Simulation summary

MgZnO2 (R-3m), -1% uniaxial strain along [0001] by PBEsol → mean lateral strain ε_lat 0.242 %
W2Mo2SSe7 (P3m1), -1% biaxial strain in the (0001) plane by PBE0@PBE → calculated lowest direct bandgap 2.676 eV
In6GaP7 (R3m), -0.8% equibiaxial strain in (0001) by GFN1-xTB (tight binding) → E_strain 1.285 meV atom⁻¹, avg. in-plane stress (+ = tension) -0.996 GPa
CrAuO2 (R-3m) by PBEsol (remark: not the ground state) → largest single-site spin moment (m_max) 2.806 μ_B
TiHfPb2O6 (Pmm2), +1.2% equibiaxial strain in (100) by PBE (remark: doubtful) → direction-averaged hole mass m_h (harmonic mean) 0.592 m_e
Bi2LiKO6 (R32) by SevenNet-l3i5 (machine-learned potential) (remark: without LO-TO splitting) → ω_max(Γ) 641 cm⁻¹
Zr3NbMo2N6 (Cm), +1% biaxial strain in the (010) plane by PBEsol → V/N 11.3 Å^3/atom
chalcopyrite SnZnAs2 by PBEsol → elastic stiffness coefficient c44 42.16 GPa, Poisson's ratio (Hill) 0.277, speed of sound (longitudinal, polycrystalline) 4.331 km s⁻¹, shear sound speed (polycrystalline) 2.405 km s⁻¹, Debye temperature Θ_D from the average sound velocity 272.5 K [measured: transverse speed of sound = 2.49 km/s, Debye temperature = 271 K (chalcopyrite)]